DFT results

- Cu in Fm-3m, in compression along [110], other stresses relaxed: r2SCAN (remark: past the first instability in r2SCAN) relative volume change at 8% compressive strain -3.4 %, relative volume change at 10% compressive strain -4.4 %, relative volume change at 12% compressive strain -5.4 %, relative volume change at 14% compressive strain -6.6 %, relative volume change at 16% compressive strain -7.7 %, relative volume change at 18% compressive strain -8.8 %